Calculated properties

crystal & system & theory & remark & result \\
\hline
NO on ruthenium(0001) with a chd precoverage of 1.9 per nm² & 1.59 nm² cell, chd: 1,3-cyclohexadiene & RPBE//rev-vdW-DF2 & the same calculation in rev-vdW-DF2 missed its lab check on clean surfaces; the clean surface's cell may differ in width & ΔΔE_ads vs. clean surface (positive = weaker binding) 0.01 eV \\
SiH2OH(ads) → SiH2(ads) + OH(ads) on Mo/Si-terminated t-MoSi2(110) & - & harmonic transition-state theory on r2SCAN+rVV10//rev-vdW-DF2 & the same calculation in rev-vdW-DF2 missed its lab check on barriers & base-10 logarithm of the forward reaction rate constant in s⁻¹ at 200 °C 4.2; base-10 logarithm of the forward reaction rate constant in s⁻¹ at 300 °C 5.6; base-10 logarithm of the forward reaction rate constant in s⁻¹ at 400 °C 6.5; log₁₀(k_−1/s⁻¹), reverse step, per site with θ = 1 for each reacting adsorbate, T = 300 °C 4.9 \\